Calculated properties

formula  symmetry  case  theory  free-to-bound emission linewidth at 300 K (electron capture in charge state 0) [eV]
Aurivillius-phase Ta2Bi2SrO9  Cmc21  Li substitutional on Sr  r2SCAN with HSE06 band edges  0.69